formula	space group	case	functional	result	expt.
Ta3Ni4Si4	Immm	-	GGA-PBE	crystallographic density Dx 10.10 g cm⁻³; energy above the convex hull of competing phases 73 meV atom⁻¹; cohesive energy (E_coh) 6.19 eV atom⁻¹; density of states at the Fermi level 0.81 per eV per atom	-
Br3CF	Pnma	-	r²SCAN+D4	crystallographic density Dx 3.42 g cm⁻³; energy above the convex hull of competing phases 194 meV atom⁻¹	-
LiO5V	Imm2	-	GGA-PBE	crystallographic density Dx 1.86 g cm⁻³; energy above the convex hull of competing phases 401 meV atom⁻¹; cohesive energy (E_coh) 4.54 eV atom⁻¹	-
Cs6Fe2O5	C2/m	-	r²SCAN	crystallographic density Dx 4.91 g cm⁻³; energy above the convex hull of competing phases -9 meV atom⁻¹; cohesive energy (E_coh) 3.53 eV atom⁻¹	-
DyHO	Pnma	-	r²SCAN	crystallographic density Dx 7.98 g cm⁻³; energy above the convex hull of competing phases -29 meV atom⁻¹	-
K3P	P6_3cm	-	LAK	crystallographic density Dx 1.80 g cm⁻³; energy above the convex hull of competing phases -39 meV atom⁻¹	-
orthorhombic perovskite BaCeO3	Pnma	-	r²SCAN	crystallographic density Dx 6.30 g cm⁻³; energy above the convex hull of competing phases -39 meV atom⁻¹; cohesive energy (E_coh) 6.33 eV atom⁻¹	density = 6.355 g/cm³ (perovskite type, X-ray cell volume)
C2CrU	Pnma	-	r²SCAN	crystallographic density Dx 11.12 g cm⁻³; energy above the convex hull of competing phases 15 meV atom⁻¹; cohesive energy (E_coh) 6.25 eV atom⁻¹; density of states at the Fermi level 0.42 per eV per atom	-
CsO6OsTe	P-4m2	-	r²SCAN+rVV10	crystallographic density Dx 6.91 g cm⁻³; energy above the convex hull of competing phases -28 meV atom⁻¹; cohesive energy (E_coh) 4.62 eV atom⁻¹	-
Mn2P2Sr	P-3m1	-	r²SCAN	crystallographic density Dx 4.07 g cm⁻³; cohesive energy (E_coh) 3.98 eV atom⁻¹	-
BH4K	P4_2/nmc	-	GGA-PBE	crystallographic density Dx 1.19 g cm⁻³; energy above the convex hull of competing phases -203 meV atom⁻¹; cohesive energy (E_coh) 3.10 eV atom⁻¹	BH4K (Fm-3m): density = 1.18 g/cm³
C5HfHoTa3	R3m	-	GGA-PBE	crystallographic density Dx 12.92 g cm⁻³; energy above the convex hull of competing phases -21 meV atom⁻¹; density of states at the Fermi level 0.22 per eV per atom	-
Co2CuZr6	I4/mcm	spin polarisation off	r²SCAN	crystallographic density Dx 7.30 g cm⁻³; cohesive energy (E_coh) 5.41 eV atom⁻¹; density of states at the Fermi level 0.872 per eV per atom	-
CdGa4Sb4Se	R3m	-	r²SCAN+rVV10	crystallographic density Dx 5.59 g cm⁻³; energy above the convex hull of competing phases 7 meV atom⁻¹; cohesive energy (E_coh) 3.04 eV atom⁻¹	-
AsLiSe2	P2_1/c	-	r²SCAN+rVV10	crystallographic density Dx 4.46 g cm⁻³; energy above the convex hull of competing phases 25 meV atom⁻¹; cohesive energy (E_coh) 3.14 eV atom⁻¹	-
FeO4Tc	C2/m	-	r²SCAN+U	crystallographic density Dx 5.73 g cm⁻³; energy above the convex hull of competing phases 15 meV atom⁻¹; density of states at the Fermi level 0.28 per eV per atom	-
Fe4Co3	R-3m	-	r²SCAN	crystallographic density Dx 8.30 g cm⁻³; energy above the convex hull of competing phases 26 meV atom⁻¹; cohesive energy (E_coh) 4.87 eV atom⁻¹; density of states at the Fermi level 0.40 per eV per atom	-
Cl4La2MnO2	P-4m2	-	r²SCAN+rVV10	crystallographic density Dx 4.43 g cm⁻³; energy above the convex hull of competing phases 52 meV atom⁻¹; cohesive energy (E_coh) 5.43 eV atom⁻¹	-
Cr2KLuO8	I-4	-	r²SCAN	crystallographic density Dx 4.93 g cm⁻³; cohesive energy (E_coh) 5.22 eV atom⁻¹	-
GaIrLiTa	F-43m	-	r²SCAN	crystallographic density Dx 13.05 g cm⁻³; energy above the convex hull of competing phases -103 meV atom⁻¹; cohesive energy (E_coh) 5.53 eV atom⁻¹	-
Be2TcN3	Cm	no spin	r²SCAN	crystallographic density Dx 4.94 g cm⁻³; cohesive energy (E_coh) 5.28 eV atom⁻¹; density of states at the Fermi level 0.266 per eV per atom	-
HoVRu5Ge2	P4/mmm	-	GGA-PBE	crystallographic density Dx 10.12 g cm⁻³; energy above the convex hull of competing phases 77 meV atom⁻¹; density of states at the Fermi level 0.96 per eV per atom	-
AlInO3	P6_3/mmc	-	r²SCAN	crystallographic density Dx 5.80 g cm⁻³; energy above the convex hull of competing phases 32 meV atom⁻¹; cohesive energy (E_coh) 5.45 eV atom⁻¹	-
clinosafflorite (As2Co)	-	-	r²SCAN	crystallographic density Dx 7.54 g cm⁻³; energy above the convex hull of competing phases -24 meV atom⁻¹; cohesive energy (E_coh) 3.77 eV atom⁻¹	density = 7.2 g/cm³ (monoclinic, 298 K)
Li3SbS4	I-42m	-	r²SCAN+rVV10	crystallographic density Dx 2.77 g cm⁻³; cohesive energy (E_coh) 3.38 eV atom⁻¹	-
tetragonal ClOY	P4/nmm	-	r²SCAN+rVV10	crystallographic density Dx 4.66 g cm⁻³; energy above the convex hull of competing phases -111 meV atom⁻¹; cohesive energy (E_coh) 6.34 eV atom⁻¹	-
MoO5P	P4/n	-	r²SCAN+U	crystallographic density Dx 4.18 g cm⁻³; energy above the convex hull of competing phases -22 meV atom⁻¹	density = 4.06 g/cm³ (single crystal, directly measured density)
PrSbTeTh	F-43m	spin polarisation off	r²SCAN+rVV10	crystallographic density Dx 8.96 g cm⁻³; density of states at the Fermi level 0.983 per eV per atom	-
CoCsFeO4	P6_3	-	r²SCAN	crystallographic density Dx 4.10 g cm⁻³; energy above the convex hull of competing phases 11 meV atom⁻¹; cohesive energy (E_coh) 4.60 eV atom⁻¹	-
CrFO	P4_12_12	-	r²SCAN+rVV10	crystallographic density Dx 4.65 g cm⁻³; cohesive energy (E_coh) 5.15 eV atom⁻¹	-
Be2C2Ti	P-3m1	-	r²SCAN	crystallographic density Dx 3.67 g cm⁻³; cohesive energy (E_coh) 6.05 eV atom⁻¹; density of states at the Fermi level 0.081 per eV per atom	-
Sr3NiCmO6	R-3c	-	r²SCAN	crystallographic density Dx 7.07 g cm⁻³; cohesive energy (E_coh) 5.49 eV atom⁻¹; density of states at the Fermi level 0.498 per eV per atom	-